Simulation summary

PBEsol on r2SCAN+rVV10 geometries predicts that a freestanding HfO2 membrane with (201) faces and 8 cation layers, derived from the antipolar orthorhombic Pbca polymorph (top and bottom surfaces each with 6 H2O added per 74 Å², Miller indices of the 10.0 × 5.2 × 5.0 Å cell) (remark: not checked against measurements) has an energy above the monoclinic bulk (space group P21/c), with H2O referenced to the free molecule at 0 K of -13.2 meV per cation and a polymorph energy of the bulk from which the slab was cut, measured from the monoclinic (P21/c) bulk of 42.3 meV per cation. r2SCAN on r2SCAN+rVV10 geometries gives a Pca2_1 Hf0.5Zr0.5O2 (010) slab in vacuum (8 cation layers) ([001] polar axis, Hf and Zr on alternating atomic planes, H2O adsorbed on both surfaces at 2 per 27 Å² each) (remark: not checked against measurements) an energy above the monoclinic bulk (space group P21/c), with H2O referenced to the free molecule at 0 K of 18.5 meV per cation. one-shot HSE06 on r2SCAN+rVV10 orbitals and geometries gives a freestanding ZrO2 membrane with (210) faces and 8 cation layers, derived from the antipolar orthorhombic Pbca polymorph (top and bottom surfaces each with 3 H2O added per 74 Å², Miller indices of the 10.1 × 5.3 × 5.1 Å cell) (remark: not checked against measurements) an energy above the monoclinic bulk (space group P21/c), with H2O referenced to the free molecule at 0 K of 178.9 meV per cation and a polymorph energy of the bulk from which the slab was cut, measured from the monoclinic (P21/c) bulk of 54.5 meV per cation.